First-principles data

* CaSn2S5 (Pmmn): r²SCAN + spin-orbit coupling valence spin splitting 0.00 meV, valence spin splitting coefficient α 0.00 eV Å, conduction spin splitting 0.00 meV, conduction spin splitting coefficient α 0.00 eV Å